| crystal | symmetry | case | method | result |
|---|---|---|---|---|
| L11 PtCu | R-3m | +4.5% uniaxial strain along [0001] | PBEsol | volume 13.7 Å³/atom |
| Pt5Ca | No. 191 | - | PBEsol | energy of formation -0.50 eV/atom |